crystal	symmetry	case	method	remark	net spin moment [Bohr magnetons per atom]	lab value
AlFe4Zr	F-43m	1 + 1 superlattice	PBE	-	1.0	-
CoRh	P4/mmm	1 + 1 superlattice	r2SCAN	-	1.5	-
Mn2Co2SbAs	P-4m2	1 + 1 superlattice	r2SCAN	doubtful	1.0	-
WVO4	Pnc2	-	WC	-	0.4	-
Co3Ta	I4/mmm	-	PW91	-	0.5	-
Co3FeNi3Ru	Pmm2	2 + 2 superlattice	PBE	-	1.3	-
L21 Co2SnV	-	-	LDA	-	0.6	saturation moment per atom 0.302 μB (L2_1 Heusler)
AgCMn6NZn	P4mm	1 + 1 superlattice	r2SCAN	-	2.0	-
GdLaO3	P3m1	-	PBEsol	-	1.4	-
Fe2Ni4PdPt	Pmm2	1 + 1 superlattice	PBEsol	-	1.2	-
NiPd	P4/nmm	2 + 2 superlattice	PBE	-	0.5	-
Co6NiPd	Pmm2	1 + 1 superlattice	PBEsol	-	1.4	-